DFT results

Compound  Case  Method  Remark  E_HOMO − E_vac of the slab before reaction [eV]  Lowest unoccupied level of the slab relative to the vacuum level before reaction [eV]
Si(110), with one H on each top Si atom  etch step (*Si)(*SiH)2SiH + HCl(g) → (*Si)(*SiH)SiHCl + *SiH2 (HCl breaking the Si-Si chain bond), 1.25 nm² cell  r²SCAN+rVV10  its k-points omit Γ, so the gap may be too wide  -5.31  -3.23